First-principles data

formula	symmetry	system	theory	result
ordered Hf<sub>0.5</sub>Zr<sub>0.5</sub>Al<sub>2</sub>	F-43m	neutral vacancy on the Zr sublattice (V<sub>Zr</sub>), 24-atom cell	LAK	average DOS within approximately ±0.4 eV of the Fermi level 0.364 states/eV per atom
YWO4	Cmmm	(010) surface, 13.8 Å film	DFT-PBEsol	average DOS within approximately ±0.2 eV of the Fermi level 0.519 states/eV per atom